formula, symmetry, theory, color coordinate L*, CIELAB red-green coordinate a*, colour coordinate b*, CIELAB chroma C*
LaAu7Zn5, Imm2, DFT (r2SCAN), 87, -1, 6, 6
ZrCu2As2, P-3m1, DFT (r2SCAN), 74, -2, -3, 4
SrZr5N7, Cmcm, DFT (r2SCAN), 54, -2, -11, 11
RuRhIn2, Fm-3m, DFT (r2SCAN), 76, 5, 7, 9
Y2Ni2Ga, Immm, DFT (r2SCAN), 78, -1, 1, 1
YHfCu6, Pmm2, DFT (r2SCAN), 78, 2, 6, 6
MgCu4Zn, F-43m, DFT (r2SCAN), 87, 7, 7, 10
Ba3ScNb2O9, P-3m1, DFT (r2SCAN), 35, -5, -9, 10
Sc6GaTe5, C2/m, r²SCAN+rVV10, 63, 5, 4, 6
ScHfPTe, R3m, DFT (r2SCAN), 68, 4, 1, 4
CeOsSi3, I4mm, DFT (r2SCAN), 76, -1, 0.00, 1
YPt5Si, P4/mmm, DFT (r2SCAN), 80, 2, -5, 5
ThTiSi3, P6_3/mmc, DFT (r2SCAN), 78, -1, 0.00, 1
La3Cu8Zn, P3m1, DFT (r2SCAN), 82, 0.00, 5, 5
NiPdS2, P-4m2, DFT (r2SCAN), 74, -1, 2, 2
La2ZnAl, P4/mmm, DFT (r2SCAN), 82, -1, -5, 5